Q: What does DFT-LDA give for Cu2VS4 (P-42m) (+0.8% biaxial strain in the (001) plane)?
A: The DOS near EF (about ±0.2 eV) is 0.721 states/eV per atom, the energy relative to the unstrained structure is 0.982 meV/atom and the mean biaxial stress (tension positive) is 0.900 GPa.